compound & symmetry & case & functional & remark & result \\
\hline
bixbyite In2O3 & Ia-3 & Os on In's site, on the In site with 6 O neighbours at a mean 2.19 Å, net spin 2 μB at charge +3 and 3 μB at charge +2, in a metastable form at charge +2 & HSE & such barriers missed their lab check, and real ones can be far lower & Eb (Marcus), electron capture, q = +3 0.08 eV \\
rutile (TiO2) & - & substitutional nickel impurity at the titanium site (Ni_Ti), spin magnetic moments of 2 and 1 μB in charge states +2 and +1, respectively & HISS & the same atoms are lower as another defect; the spin is unsure; one charge is never the lowest (negative U); depends on the cell's size; such barriers missed their lab check, and real ones can be far lower & Eb (Marcus), electron capture, q = +2 0.79 eV \\
c-Si & - & defect pair of a silicon self-interstitial and a substitutional arsenic impurity (Si_i–As_Si), spin magnetic moments of 0 and 1 μB in charge states +3 and +2, respectively & DD-r2SCAN & one charge is never the lowest (negative U); the pair isn't bound at some charges; the carrier changes its orbital on the way; such barriers missed their lab check, and real ones can be far lower & Eb (Marcus), electron capture, q = +3 0.36 eV; classical hole capture barrier at charge +2 from the configuration coordinate diagram 0.03 eV; ΔEb for h⁺ capture (Marcus), initial charge state +2 0.02 eV \\
low quartz (SiO2) & - & defect pair of hydrogen in an interstitial position and a substitutional carbon impurity at the silicon site (H_i–C_Si), total magnetic moment 1 μB for q = 0 and 0 μB for q = -1, metastable configuration at q = 0 & HISS & one charge is never the lowest (negative U); the carrier moves to other atoms on the way, and a lower barrier may exist; such barriers missed their lab check, and real ones can be far lower & ΔEb for h⁺ capture (Marcus), initial charge state -1 0.52 eV \\